Formula; Symmetry; Theory; Result; experiment
monoclinic In6Te2Se7; Cm; r²SCAN+rVV10; "ρ_calc 5.70 g cm⁻³; decomposition energy (negative if stable) 4 meV per atom; cohesion energy 3.27 eV per atom"; -
tetragonal Cd5AgNa2; I4/mmm; r2SCAN; "ρ_calc 6.79 g cm⁻³; decomposition energy (negative if stable) 85 meV per atom; DOS at the Fermi level 0.32 per eV per atom"; -
cubic antiperovskite Na3OBr; -; r²SCAN+rVV10; "ρ_calc 2.98 g cm⁻³; decomposition energy (negative if stable) -7 meV per atom; cohesion energy 3.12 eV per atom"; -
monoclinic AuCuH2Se2; P2/c; r²SCAN+D4; "ρ_calc 6.33 g cm⁻³; decomposition energy (negative if stable) 118 meV per atom"; -
rhombohedral Y2SI2; R-3m; r²SCAN+rVV10; "ρ_calc 5.19 g cm⁻³; decomposition energy (negative if stable) -49 meV per atom; cohesion energy 4.81 eV per atom; DOS at the Fermi level 0.25 per eV per atom"; -
NaZn2As2H; P3m1; r2SCAN; ρ_calc 4.55 g cm⁻³; -
LaAcNi4P4; Cmmm; r2SCAN; "ρ_calc 7.20 g cm⁻³; decomposition energy (negative if stable) 37 meV per atom; cohesion energy 4.98 eV per atom; DOS at the Fermi level 0.73 per eV per atom"; -
orthorhombic LuSe2S; Cmcm; vdW-DF3-opt2; "ρ_calc 7.19 g cm⁻³; decomposition energy (negative if stable) -16 meV per atom; DOS at the Fermi level 0.15 per eV per atom"; -
tetragonal BeK2Cl4; I-42m; r²SCAN+rVV10; "ρ_calc 2.07 g cm⁻³; decomposition energy (negative if stable) 77 meV per atom; cohesion energy 3.60 eV per atom"; -
tetragonal SnHgLi2Se4; I-42m; r2SCAN; "ρ_calc 5.14 g cm⁻³; decomposition energy (negative if stable) -15 meV per atom; cohesion energy 2.93 eV per atom"; SnHgLi2Se4 (Pmn21): density = 5.219 g/cm³ (single crystal, calculated from X-ray cell)
orthorhombic Zn(NH3)CN2; P2_12_12_1; r²SCAN+rVV10; "ρ_calc 2.45 g cm⁻³; cohesion energy 4.12 eV per atom"; -
tetragonal OsTaBaP2; I-4m2; r2SCAN; "ρ_calc 9.00 g cm⁻³; decomposition energy (negative if stable) 100 meV per atom; cohesion energy 5.80 eV per atom; DOS at the Fermi level 0.47 per eV per atom"; -
rhombohedral TaDyPb2O6; R3; PBEsol; ρ_calc 9.81 g cm⁻³; -
trigonal PtK2As2S6; P-3; r2SCAN; "ρ_calc 3.86 g cm⁻³; decomposition energy (negative if stable) 21 meV per atom; cohesion energy 3.48 eV per atom"; -
ε-CdI2O6; -; r2SCAN; "ρ_calc 5.63 g cm⁻³; decomposition energy (negative if stable) -85 meV per atom; cohesion energy 2.88 eV per atom"; CdI2O6 (phase not stated): density = 6.43 g/cm³ (298 K)
rhombohedral Ba4P2I; R-3m; optB86b-vdW; "ρ_calc 4.05 g cm⁻³; decomposition energy (negative if stable) 33 meV per atom; DOS at the Fermi level 0.32 per eV per atom"; -
trigonal La3P2I; P-3m1; r²SCAN+rVV10; "ρ_calc 5.59 g cm⁻³; decomposition energy (negative if stable) 10 meV per atom; cohesion energy 5.27 eV per atom; DOS at the Fermi level 0.50 per eV per atom"; -
monoclinic K3Bi2As3O12; C2/c; r2SCAN; "ρ_calc 5.12 g cm⁻³; decomposition energy (negative if stable) -25 meV per atom; cohesion energy 4.16 eV per atom"; -
AgNbCl6; P1; r²SCAN+rVV10; "ρ_calc 3.35 g cm⁻³; cohesion energy 3.56 eV per atom"; -
monoclinic Ba2GeP2; P2_1/c; r²SCAN+rVV10; "ρ_calc 4.62 g cm⁻³; decomposition energy (negative if stable) -33 meV per atom; cohesion energy 4.19 eV per atom"; -
rhombohedral Y2GeI2; R-3m; r²SCAN+D4; "ρ_calc 5.08 g cm⁻³; decomposition energy (negative if stable) -58 meV per atom"; -
rhombohedral MgK4As2; R-3m; r²SCAN+rVV10; "ρ_calc 2.05 g cm⁻³; decomposition energy (negative if stable) 92 meV per atom; cohesion energy 2.20 eV per atom"; -
orthorhombic BeKB3N4; Pmma; r2SCAN; "ρ_calc 1.87 g cm⁻³; decomposition energy (negative if stable) -6 meV per atom; cohesion energy 5.95 eV per atom"; -
trigonal Mg2CaSb2; P-3m1; r2SCAN; "ρ_calc 3.89 g cm⁻³; decomposition energy (negative if stable) -97 meV per atom; cohesion energy 3.01 eV per atom"; density = 3.95 g/cm³ (Al2CaSi2 type, direct density measurement)
cubic PdTe; Fm-3m; PBEsol; "ρ_calc 9.31 g cm⁻³; DOS at the Fermi level 0.60 per eV per atom"; PdTe (kotulskite, nickeline type, P63/mmc): density = 9.18 g/cm³
orthorhombic InRb2BrCl2; Immm; optB86b-vdW; "ρ_calc 3.40 g cm⁻³; decomposition energy (negative if stable) 28 meV per atom"; -
trigonal Pd2TlSe3; P-3m1; r²SCAN+rVV10; "ρ_calc 8.04 g cm⁻³; decomposition energy (negative if stable) -49 meV per atom; cohesion energy 3.67 eV per atom"; -
Ni3CdTlS2; R-3m; PBEsol; "ρ_calc 8.22 g cm⁻³; DOS at the Fermi level 0.56 per eV per atom"; -
orthorhombic GaInBa2O5; Imma; r2SCAN; "ρ_calc 6.33 g cm⁻³; decomposition energy (negative if stable) -27 meV per atom; cohesion energy 5.09 eV per atom"; -
monoclinic Li4Na2Br3Cl3; Cm; PBEsol; ρ_calc 2.34 g cm⁻³; -
cubic Ca2NH; Fd-3m; r2SCAN; "ρ_calc 2.48 g cm⁻³; decomposition energy (negative if stable) -44 meV per atom; cohesion energy 3.77 eV per atom"; -
rhombohedral CdK4As2; R-3m; r²SCAN+rVV10; "ρ_calc 2.64 g cm⁻³; decomposition energy (negative if stable) -27 meV per atom; cohesion energy 2.12 eV per atom"; -